formula  symmetry  system  theory  remark  result
α-quartz SiO2(0001) with 9.7 F per nm²  -  etch step (*O)2SiF2 + Cl(g) → (*O)SiClF2 + *O• (Cl• breaking the Si-O back bond, from the Si side), 1.44 nm² cell  r2SCAN+rVV10  -  interatomic Si-Cl distance in the activated complex (bond made by the reaction) 2.06 angstrom; Si-O separation at the saddle point (bond broken in the reaction) 2.11 angstrom; ν_imag of the transition state (lower bound) 237 cm⁻¹
hexagonal La2O3  -  N_O-Y_La associate, charge 0, spin 1/2, on the O site with 6 La at a mean 2.73 Å, about Cs symmetry, nucleus: O with 4 La at 2.36 to 2.45 Å, 5.01 Å from the atom with the most spin, mean of 2 alike  r2SCAN on HSE06 geometries  in a test radical the isotropic part was over 25% off the all-electron value  ¹⁷O A_iso -2.71 MHz; anisotropic ¹⁷O hyperfine coupling constant b (A∥ = a + 2b) -1.44 MHz
aqueous cleavage of the Si-C bond of SiF3-CH2F (a cluster model of a low-k film, as made or after a plasma) by acid hydrolysis with H3O⁺  -  explicit solvation by 3 further H2O, 1 mol dm⁻³ etchant, by an associative mechanism  ωB97M-V/SMD//B3LYP-D4  this method missed its lab check; probably too high, as the hydronium must stay beside the bond  electronic energy of the exit-channel complex relative to the separated-reactant asymptote -127.3 kJ mol⁻¹
monoclinic HfO2(001) sandwiched between Ti3AlC(001) electrodes  -  O atom (bonded to 1 Ti at 1.99 Å and 2 Hf at 2.00 to 2.21 Å; 3.2 Å from the defect's centre; 1.9 Å into the monoclinic HfO2(001) from the electrode's outer plane) at C on O's site (1.5 Å outside the electrode's outer plane) in a stack  LAK ΔSCF on r2SCAN geometries  atoms' shifts narrowly missed their lab check; one small model of the interface; atoms move off their sites; the stack's own moments are left out; the shift's zero is unsure by a few tenths of an eV  ΔEB(O 1s) with respect to the mean EB 3 to 5.5 Å from the metal in monoclinic HfO2(001) without the defect -1.16 eV
NbSi2  P6_222  Sc_Si defect, rich limits from the elemental reference phases or the onset of spontaneous vacancy formation, neglecting secondary compound phases  PBEsol on r2SCAN geometries  not checked against measurements  solution energy of Sc under Nb-rich conditions, relative to bulk Sc 0.50 eV; solution energy of Sc under Si-rich conditions, relative to bulk Sc 1.49 eV
a single Ta adatom on bare CoSi2(111), ending in a Si-Co-Si trilayer  -  -  rev-vdW-DF2  the same calculation in r2SCAN+rVV10 missed its lab check on metal adatoms  energy of adsorption from the free atom (negative for stable adsorption) -8.166 eV
unmodified ZrO2(001) in the monoclinic phase  -  ordered monolayer of C6H6O (R-OH → RO* + H*, R = phenyl, H* on a surface anion)  BEEF-vdW on rev-vdW-DF2 geometries  this kind of calculation missed its lab check  coverage Γ with the lowest energy per adsorbed molecule (2.48 or 3.73) 2.48 molecules/nm²
ZrN  Fm-3m  freestanding [111]-oriented nanowire, 0.62 nm in diameter,, longitudinal transport at 300 K, one 20-atom Zr10N10 unit per period  PBEsol on rescaled r2SCAN geometries  not checked against measurements; gapped, so only thermal carriers conduct and the value is very unsure  ballistic conductance Gb 0.202 G₀; Sharvin conductance per unit cross section GSh/A 0.0524 ×10¹⁵ S/m²; ballistic conductance per unit area relative to bulk 0.0445; σ/σ_bulk in the constant relaxation time approximation with τ = τ_bulk 0.0063
zinc-blende ZnS  F-43m  interstitial H, charge -1  r2SCAN meta-GGA  such values missed their lab check, which had only other elements  S 2p ΔBE (initial state, defective minus perfect crystal, 2-atom average at 4.5 Å from the defect center) -0.63 eV
MoSi2  I4/mmm  Be on Mo's site  RPBE on r2SCAN geometries  not checked against measurements; may not be converged with the cell's size  dissolution energy of Be with elemental bulk Be and Mo as reference states 3.74 eV
a 2-atom Pt cluster on θ-TaN(0001), with a full layer of NH in the places of the next N  -  lowest heaped or upright form  DFT (PBEsol)  an idealized termination  minimum Pt–Pt distance within the cluster 2.31 angstrom; minimum distance to surface N atoms 2.09 angstrom; Bader charge transfer from the cluster to the support (positive when the cluster loses electrons) -0.14 e; Σm_Hirshfeld over the cluster atoms (spin only) 0.0 μB; energy to detach the cluster from the support with its shape held frozen (positive if bound) 2.29 eV
CH2CNH adsorbed on the Al/Ru termination of RuAl(110)  -  -  rev-vdW-DF2  this method missed its lab check on binding energies  ΔG_ads (harmonic approximation, 200 °C, 10 Pa) -1.19 eV; ΔG_ads (harmonic approximation, 300 °C, 10 Pa) -0.91 eV; ΔG_ads (harmonic approximation, 400 °C, 10 Pa) -0.62 eV
the reaction Ru(MeCp)2* → Ru(cyclo[C(CH2)CHCHCHCH])(MeCp)* + H* on Ru(0001) precovered with 7.5 NH per nm²  -  1.59 nm² cell  r2SCAN+rVV10//rev-vdW-DF2  the same calculation in rev-vdW-DF2 missed its lab check on clean surfaces' barriers; the layer has a lower arrangement that the search missed; any barrier to entering the layer is left out  saddle-point energy with respect to the gaseous reactant -0.37 eV
HfO2  Pca21  Mg on Hf's site next to Ta on Hf's site, in its lowest form at each charge  HSE06 hybrid DFT  the supercell may bias an open shell's anisotropy; not checked against measurements  variation in defect formation energy with Fermi level at the top of the valence band, charge state -2, isotropic volume change of -1.5% 26 meV; variation in defect formation energy with Fermi level at the top of the valence band, charge state -2, isotropic volume change of +1.5% -33 meV; formation energy at -2% (001) biaxial strain relative to the unstrained crystal, charge state -2, Fermi level at the valence band maximum -103 meV; formation energy at +2% (001) biaxial strain relative to the unstrained crystal, charge state -2, Fermi level at the valence band maximum -44 meV; formation energy relative to the unstrained crystal at -1% strain under [100] uniaxial stress, charge -2, Fermi energy at the valence band edge -52 meV; formation energy relative to the unstrained crystal at +1% strain under [100] uniaxial stress, charge -2, Fermi energy at the valence band edge 39 meV
zinc blende GaP  -  Mg_Ga-O_P associate, most stable geometry for each charge state  DD-r2SCAN  not checked against measurements  P_min (q = -1, EF at VBM), lowest principal value of the elastic dipole tensor Pij (P > 0 for expansion) -8.3 eV; second-largest principal value of the elastic dipole tensor Pij at q = -1 with the Fermi level at the valence band edge (positive sign for expansion) -7.5 eV; elastic dipole tensor, max. principal value (q = -1, EF at VBM, > 0 for expansion) 3.3 eV
(111) face of bare aluminum  -  ordered monolayer of the carboxylic acid C19H38O2 (R-COOH → RCOO* + ½ H2, R = octadecyl), 4.84 molecules per square nanometre, with 1 in the computational cell  r2SCAN+rVV10 on rev-vdW-DF2 geometries  not checked against measurements  work function of the bare surface 4.21 eV
bixbyite In2O3  Ia-3  Tc_In defect, charge +2, spin 1, on the In site with 6 O at a mean 2.19 Å, about C2 symmetry, nucleus: O with 1 Tc at 1.90 Å and 3 In at 2.33 to 2.37 Å, 1.9 Å from the atom with the most spin, mean of 2 alike  r2SCAN on HSE06 geometries  -  electric quadrupole interaction constant eQV_zz/h of O-17 -4.81 MHz; Voronoi spin population of the atom 0.066 electrons
amorphous gallium zinc oxide with an atomic Ga:Zn ratio of 1:5  -  O atom (neighbours Ga at 1.87 Å (which has 4 O), Zn at 1.99 Å (4 O), Zn at 2.05 Å (5 O), Zn at 2.06 Å (4 O)), non-defective cell, melt-quench realization 5, spectrum broadened by 1 eV, photon energies calibrated using the experimental ZnO peak  LAK with a full core hole on r2SCAN geometries  not checked against measurements; a learned potential made the glass  O K-edge absorption cross section at the 1st of 3 peaks 1.12 Mb; O K-edge XAS intensity at the top of peak 2 of 3 (as a cross section) 0.96 Mb; oxygen K-edge X-ray absorption cross section at peak 3 of 3 0.48 Mb
zinc blende InP  -  N_P-P_In associate, charge 0, C3v symmetry, local vibrational mode: the 5th highest of 7 found about its light atoms, mostly of atoms other than the defect's N and P, in a phonon gap  r2SCAN meta-GGA  its lab check passed, but had no case like this; further local modes may be missing  harmonic frequency 265 cm⁻¹
wurtzite CdSe  -  Ag_i defect  r2SCAN+rVV10 with HSE06 band edges  a lower state may be missing  highest stable charge q 1 e; lowest stable net charge 0.00 e
surface-fluorinated bixbyite Y2O3(111) (F coverage: 3.1 atoms/nm²)  -  ligand transfer F* + TiCl4 → Cl* + TiFCl3, which hands Cl to a top Y atom (originally bonded to 3 O and 3 F), surface unit cell of 1.94 nm²  HSE06-D3(BJ)//r2SCAN+rVV10  not checked against measurements; the reagent may bind far more strongly at the surface's O  E_ads before reaction (negative = bound) -2.89 eV
gas-phase dissociative ionization e⁻ + TeCl(OSiMe3) → Te(OSiMe3) + Cl⁺ + 2 e⁻  -  -  ωB97M-V//ωB97X-D3(BJ)  not checked against measurements  thermochemical reaction threshold ΔE(0 K) 15.68 eV
amorphous indium gallium oxide with an atomic In:Ga ratio of 1:5  -  O atom (of a hydroxyl; neighbours Ga at 1.89 Å (which has 4 O), Ga at 2.00 Å (5 O); H at 0.967 Å; 0.97 Å from the defect) at interstitial H (charge +1; as a hydroxyl; nearest metals Ga at 2.5 Å, Ga at 2.5 Å, Ga at 2.7 Å, Ga at 2.8 Å and Ga at 3.1 Å), spectral broadening 1 eV, measured ZnO peak used as the energy calibration standard  r2SCAN with half a core hole  such values missed their lab check; a learned potential made the glass  E_onset (O K-edge, σ = 0.25 Mb) 534.64 eV; normalized first moment of the O K-edge XAS spectrum over 528–548 eV 540.67 eV; O K-edge XANES peak energy (peak 1 of 3) 537.9 eV; O K-edge absorption peak energy (2nd of 3 peaks) 540.5 eV; energy of the 3rd of 3 peaks in the O K-edge XAS spectrum 543.0 eV
B4 ZnO  -  Cu_Zn-Si_Zn associate, charge +2, spin 1/2, about C1 symmetry, nucleus: Cu with 3 O at 1.88 to 1.89 Å, part of the defect and with the most spin  HSE06 hybrid DFT  -  Voronoi spin population of the atom 0.766 electrons; net s-electron spin within the atom's projector augmented-wave sphere 0.006 electrons; l = 1 component of the spin population in the atom's PAW sphere 0.010 electrons; d contribution to the site's PAW-sphere spin magnetisation 0.743 electrons
Cu  Fm-3m  ordered alloy formed by replacing 1 out of every 16 Cu atoms with Os, charge-neutral Cu15Os supercell (Im-3m) under uniaxial tensile stress along [110]  r2SCAN meta-GGA  run without spin, though a magnetic state lies lower at the highest stress  strain perpendicular to both the pulling direction and [001] at 1% axial extension 0.2 %; strain perpendicular to both the pulling direction and [001] at 2.5% axial extension 0.5 %; strain perpendicular to both the pulling direction and [001] at 5% axial extension 1.2 %; strain perpendicular to both the pulling direction and [001] at 6.2% axial extension 1.7 %; strain perpendicular to both the pulling direction and [001] at 6.7% axial extension 1.9 %; strain perpendicular to both the pulling direction and [001] at 7.5% axial extension 2.3 %
HfO2 in the tetragonal P42/nmc structure with 3.12% N and 3.12% H on the anion sublattice  -  Hf32O60N2H2 supercell, cell shape and volume relaxed to zero stress  r2SCAN+rVV10  -  effective coordination number (ECN) of Hf 6.6; average bond length of Hf 2.137 angstrom; effective coordination number (ECN) of O 3.3; average bond length of O 2.140 angstrom; effective coordination number (ECN) of H 2.3; average bond length of H 2.048 angstrom
reaction Ru(CO)4* → Ru(CO)3* + CO* on Ru/Si-terminated CsCl-type RuSi(110) precovered with 16.5 Ru per nm²  -  0.97 nm² surface supercell  rev-vdW-DF2  the program warned about an electronic state  ruthenium-carbon distance in the activated complex (bond being broken) 2.69 angstrom; magnitude of the imaginary vibrational wavenumber at the saddle point, slab kept rigid 75 cm⁻¹; Bader charge on the adsorbate in the transition state (net) -1.20 e; zero-point energy correction to the forward activation energy -0.01 eV
amorphous In-Ga-Zn oxide (In:Ga:Zn = 5:1:6)  -  H atom (of a hydroxyl; nearest O at 0.969 and 2.35 Å; its O has In at 2.19 Å (which has 5 O), In at 2.19 Å (6 O), In at 2.25 Å (5 O)) at interstitial H (charge +1; as a hydroxyl; nearest metals In at 2.5 Å, In at 2.6 Å, In at 2.7 Å, Ga at 2.7 Å and Zn at 3.0 Å)  r2SCAN meta-GGA  such values missed their lab check, which had only other elements; a learned potential made the glass  C_Q (e²qQ/h) of ²H 0.292 MHz; quadrupolar asymmetry 0.03
protonolysis reaction TiI4(g) + PH3(g) → Ti(PH2)I3(g) + HI(g)  -  -  transition-state theory with Eckart tunneling on CCSD(T)//ωB97X-D3(BJ)  the same calculation in ωB97M-V missed its lab check on rates; its basis overbinds saddles with such heavy atoms, so the barrier is probably too low  base-10 logarithm of the limiting high-pressure rate constant k∞ in cm³ molecule⁻¹ s⁻¹ at 100 °C -33.8; base-10 logarithm of the limiting high-pressure rate constant k∞ in cm³ molecule⁻¹ s⁻¹ at 200 °C -29.3; base-10 logarithm of the limiting high-pressure rate constant k∞ in cm³ molecule⁻¹ s⁻¹ at 300 °C -26.3; base-10 logarithm of the limiting high-pressure rate constant k∞ in cm³ molecule⁻¹ s⁻¹ at 400 °C -24.2
perovskite BaZrO3 with 1 Ga for Zr and 1 Nb for Zr in 8 formula units  -  lowest arrangement found, stress-free, space group C2/m  DD-PBE0 on r2SCAN+rVV10 geometries  not checked against measurements; its symmetry isn't settled  calculated bandgap 4.4 eV
CO* → C* + O* on mixed Al/Co-terminated CoAl(110) with 6.6 CO/nm² preadsorbed  -  0.91 nm² surface supercell  RPBE//rev-vdW-DF2  the layer rearranges into a higher form than its reference, and a lower one may exist; any barrier to entering the layer is left out  saddle-point energy with respect to the gaseous reactant 1.14 eV
amorphous gallium zinc oxide with an atomic Ga:Zn ratio of 5:1  -  O atom (neighbours Ga at 1.86 Å (which has 4 O), Ga at 1.90 Å (5 O), Ga at 1.99 Å (5 O)), non-defective cell, melt-quench realization 5, spectrum broadened by 1 eV, photon energies calibrated using the experimental ZnO peak  r2SCAN with half a core hole  such values missed their lab check; a learned potential made the glass  E_onset (O K-edge, σ = 0.25 Mb) 533.07 eV; normalized first moment of the O K-edge XAS spectrum over 528–548 eV 539.18 eV; O K-edge XANES peak energy (peak 1 of 2) 536.7 eV; O K-edge absorption peak energy (2nd of 2 peaks) 542.7 eV